Calculated properties

r2SCAN gives rhombohedral AgPtO<sub>3</sub> in R-3, No. 148 a formation energy per atom of -0.40 eV atom⁻¹.